Computed values

| Formula | System | Theory | Remark | Result |
|---|---|---|---|---|
| SiH₃CH₃* → SiH₂CH₃* + H* over Si-terminated TaSi₂(101̄2) in the presence of 7.9 CH₃O per nm² | 1.53 nm² surface supercell | r2SCAN+rVV10//rev-vdW-DF2 | the same calculation in rev-vdW-DF2 missed its lab check on clean surfaces' barriers; the layer has a lower arrangement that the search missed; the surface itself rearranges; counts from the reactant's rearranged layer; the top may be too high, as its layer is in a higher form than the reactant's; the search may have missed a lower arrangement of the layer; may include a further rebuilding of the surface; the barrier may be far too high, as the top wasn't joined to the reactant; any barrier to entering the layer is left out; no saddle, as the path falls straight to the products | E_max(proposed path) − E(gas-phase reactant) -0.19 eV |
| decomposition of Si₃H₈* to SiH₃SiH₂SiH₂* + H* over silicon-terminated NbSi₂(101̄2) with preadsorbed chlorine (9.1 atoms/nm²) | 1.53 nm² surface supercell | optB88-vdW//rev-vdW-DF2 | the same calculation in rev-vdW-DF2 missed its lab check on clean surfaces' barriers; the layer has a lower arrangement that the search missed; the surface itself rearranges; the layer rearranges into a higher form than its reference, and a lower one may exist; the search may have missed a lower arrangement of the layer; may include a further rebuilding of the surface; the barrier may be far too high, as the top wasn't joined to the reactant; getting through the layer probably has a higher barrier; no saddle, as the path falls straight to the products; further bonds break past the saddle | E_max(proposed path) − E(gas-phase reactant) 0.35 eV |
| the reaction H2O2* → 2 OH* on Ir(111) precovered with 1.9 (MeCp) per nm² | 1.61 nm² cell | rev-vdW-DF2 | this method missed its lab check on clean surfaces' barriers; any barrier to entering the layer is left out; no saddle was found on the path | E_max(proposed path) − E(gas-phase reactant) -0.70 eV |
| the reaction SiBr3N(CH3)2* → SiBr2N(CH3)2* + Br* on Sc/Si-terminated ScSi(010) (axes c < a < b) | - | RPBE//rev-vdW-DF2 | it probably has a faster way to split; no saddle, as the path falls straight to the products; a reactant or product has no intact minimum; further bonds break past the saddle | E_max(proposed path) − E(gas-phase reactant) -0.13 eV |
| conversion of adsorbed O₃ to adsorbed O₂ plus adsorbed oxygen on Ru(101̄5) covered beforehand by 1.2 DMPD per nm² | 1.69 nm² cell, dmpd: 2,4-dimethylpentadienyl | optB88-vdW//rev-vdW-DF2 | the same calculation in rev-vdW-DF2 missed its lab check on clean surfaces' barriers; no saddle was found on the path | E_max(proposed path) − E(gas-phase reactant) -4.26 eV |
| reaction RuF₅* → RuF₄* + F* on Ru/Si-terminated CsCl-type RuSi(110) precovered with 14.4 Si per nm² | 0.97 nm² surface supercell | r2SCAN+rVV10//rev-vdW-DF2 | the same calculation in rev-vdW-DF2 missed its lab check on clean surfaces' barriers; no saddle was found on the path; further bonds break past the saddle | E_max(proposed path) − E(gas-phase reactant) -5.37 eV |
| TaCl₅(ads) → TaCl₄(ads) + Cl(ads) on Al₃Ta(110) (Al termination, Al precoverage 17.2 nm⁻²) | 1.4 nm² surface supercell | optB88-vdW//rev-vdW-DF2 | the same calculation in rev-vdW-DF2 missed its lab check on clean surfaces' barriers; no saddle was found on the path | E_max(proposed path) − E(gas-phase reactant) -0.95 eV; shift in the gas-referenced energy maximum of the proposed path relative to the clean surface 1.08 eV |
| reaction MoH2Cp2* → MoHCp2* + H* on Mo(321) precovered with 10.8 O per nm² | 1.67 nm² surface supercell | RPBE//rev-vdW-DF2 | no saddle, as the path falls straight to the products | E_max(proposed path) − E(gas-phase reactant) 1.19 eV |
| reaction Al(C₂H₅)₃* → Al(C₂H₅)₂* + C₂H₅* on Al/Rh-terminated RhAl(110) precovered with 3.0 CH₂CHCH₂ per nm² | 1.01 nm² surface supercell | rev-vdW-DF2 | this method missed its lab check on clean surfaces' barriers; the barrier may be too high, as the path starts above the reactants' lowest state; no saddle was found on the path | E_max(proposed path) − E(gas-phase reactant) -0.64 eV; shift in the gas-referenced energy maximum of the proposed path relative to the clean surface 0.86 eV |
| reaction Al(hfac)(CH3)2* → Al(CH3)2* + hfac* on Al/Cu-terminated θ-CuAl2(101) | hfac: hexafluoroacetylacetonate | RPBE//rev-vdW-DF2 | no saddle, and the path may rise further; the top lies below the separated reactants or products | E_max(proposed path) − E(gas-phase reactant) 0.79 eV |
| decomposition of surface-bound RhCl₃ to surface-bound RhCl₂ and Cl on Rh(111) with 11.9 coadsorbed Al atoms per nm² | 1.01 nm² surface supercell | r2SCAN+rVV10//rev-vdW-DF2 | the same calculation in rev-vdW-DF2 missed its lab check on clean surfaces' barriers; the energy of spin polarization is rev-vdW-DF2's; the search may have missed a lower arrangement of the layer; no saddle, as the path falls straight to the products; the slab's lower magnetic state isn't used; a reactant or product has no intact minimum | E_max(proposed path) − E(gas-phase reactant) -2.74 eV |
| the reaction SiH2I2* → SiH2I* + I* on Si-terminated CoSi2(111) precovered with 4.0 (Cp) per nm² | 1.49 nm² cell | RPBE//rev-vdW-DF2 | the layer has a lower arrangement that the search missed; a lower path may have been missed; no saddle, and the path may rise further | E_max(proposed path) − E(gas-phase reactant) 2.35 eV |
| I loss from SiFI₃* to give SiFI₂* and I* on the Si-terminated (210) facet of HfSi (axis convention b < c < a) | - | r2SCAN+rVV10//rev-vdW-DF2 | the same calculation in rev-vdW-DF2 missed its lab check; it probably has a faster way to split; no saddle, as the path falls straight to the products | E_max(proposed path) − E(gas-phase reactant) -2.55 eV |
| reaction AlH3(N(CH3)3)* → AlH3* + N(CH3)3* on Al-terminated Al3Ti(110) precovered with 3.6 N(CH3)2 per nm² | 1.4 nm² surface supercell | optB88-vdW//rev-vdW-DF2 | the same calculation in rev-vdW-DF2 missed its lab check on clean surfaces' barriers; getting through the layer probably has a higher barrier; no saddle, as the path falls straight to the products | E_max(proposed path) − E(gas-phase reactant) -0.66 eV |
| the reaction MoOCl4* → MoCl4* + O* on Si-terminated tetragonal MoSi2(112) precovered with 6.5 Cl per nm² | 1.24 nm² cell | rev-vdW-DF2 | this method missed its lab check on clean surfaces' barriers; the surface itself rearranges; the layer rearranges into a higher form than its reference, and a lower one may exist; may include a further rebuilding of the surface; the barrier may be far too high, as the top wasn't joined to the reactant; any barrier to entering the layer is left out; no saddle, as the path falls straight to the products | E_max(proposed path) − E(gas-phase reactant) -0.62 eV |
| reaction CoCp(CO)2* → CoCp(CO)* + CO* on Co/Si-terminated CoSi(100) precovered with 20.5 Co per nm² | 1.56 nm² surface supercell | RPBE//rev-vdW-DF2 | may include the slab's own magnetism; no saddle was found on the path | E_max(proposed path) − E(gas-phase reactant) -0.69 eV |